First-principles data

second transition state in the aqueous cleavage of the B-N bond of B(OH)2-NHB(NH2)2 (a cluster model of boron nitride) by F⁻, 3 further explicit waters, etchant at 1 mol/L, associative path; at this point: H transfer / B3LYP-D4/C-PCM / B-N distance (bond to the leaving group) 1.569 Å / magnitude of the imaginary frequency 1062 cm-1
TS1 structure for attack of H3PO4 on B(OH)2-NHSiH3 (a molecular model of SiBN) leading to B–N cleavage in water, 3 further explicit waters, etchant at 1 mol/L, associative path; at this point: B-O forms / B3LYP-D4/C-PCM / B-N distance (bond to the leaving group) 1.554 Å / magnitude of the imaginary frequency 105 cm-1 / B-O distance (forming bond) 2.202 Å / angle between the forming bond and the bond to the leaving group 91 degrees
third transition state in the aqueous cleavage of the B-N bond of B(OH)2-NHSiH3 (a cluster model of SiBN) by acid hydrolysis with H3O⁺, 3 further explicit waters, etchant at 1 mol/L, associative path; at this point: B-N breaks / B3LYP-D4/C-PCM / B-N distance (bond to the leaving group) 2.231 Å / magnitude of the imaginary frequency 192 cm-1
reactant complex of the gas-phase ligand exchange Ir(Me-amd)(CO)2 + BH3 → IrH(CO)2 + BH2N(C(CH3)(NCH3))(CH3), singlet; Me-amd: N,N'-dimethylacetamidinate / ωB97X-D3(BJ) / B-N distance (bond that the reaction forms) 1.65 Å / B-N Mayer bond order (bond that the reaction forms) 0.69
gaseous B(NMe2)⁺, doublet, cation of: (dimethylamido)boron / ωB97X-D3(BJ) / B-N distance 1.311 Å
gaseous BN⁺, quartet, cation of: boron mononitride / ωB97X-D3(BJ) / B-N distance 1.444 Å
1st TS for B-N cleavage with OH⁻(aq) as the etching species and the B(OH)2-NHSiH3 cluster standing in for SiBN, 3 further explicit waters, etchant at 1 mol/L, associative path; at this point: B-O forms and H transfer / B3LYP-D4/C-PCM / B-N distance (bond to the leaving group) 1.478 Å / magnitude of the imaginary frequency 262 cm-1 / B-O distance (forming bond) 1.881 Å / angle between the forming bond and the bond to the leaving group 105 degrees
the gas-phase ligand exchange BBr3 + SiH3N(CH3)2 → BBr2N(CH3)2 + SiH3Br / ωB97X-D3(BJ) / B-N distance (new bond in the first product) 1.39 Å / B-N Mayer bond order (new bond in the first product) 1.54 / Hirshfeld charge on the B in the first product 0.12 e / Si-Br distance (new bond in the second product) 2.21 Å / Si-Br Mayer bond order (new bond in the second product) 1.13 / Hirshfeld charge on the Si in the second product 0.31 e
the first transition state in the aqueous cleavage of the B-N bond of B(NH2)(OH)-NHB(NH2)2 (a cluster model of boron nitride) by OH⁻, 3 further explicit waters, etchant at 1 mol/L, associative path; at this point: B-O forms / B3LYP-D4/C-PCM / B-N distance (bond to the leaving group) 1.467 Å / magnitude of the imaginary frequency 289 cm-1 / B-O distance (forming bond) 2.083 Å / angle between the forming bond and the bond to the leaving group 100 degrees
fourth transition state in the aqueous cleavage of the B-N bond of B(OH)2-NHSiH3 (a cluster model of SiBN) by F⁻, 3 further explicit waters, etchant at 1 mol/L, associative path; at this point: B-N breaks / B3LYP-D4/C-PCM / B-N distance (bond to the leaving group) 2.091 Å / magnitude of the imaginary frequency 262 cm-1